{"compound": "ZnK2Rb2Sb2", "space_group": "R-3m", "method": "r2SCAN+rVV10", "electron mass (in the ab plane) [m_e]": 0.28, "electron mass (along c) [m_e]": 0.24}